- Al3GaTi2 (Cmmm, #65): r²SCAN volume 15.6 Å³ per atom
- ε-TaN (P-62m, #189), +1.6% biaxial strain in the (0001) plane, other dimensions held: r²SCAN (remark: without LO-TO splitting) highest zone-center phonon 649 cm⁻¹